PbMgBa6O2 in Fm-3m, no. 225 was studied in PBEsol (remark: doubtful), where its energy of mixing from Ba3MgO and Ba3PbO in the Pm-3m structure equals 25.42 meV/atom.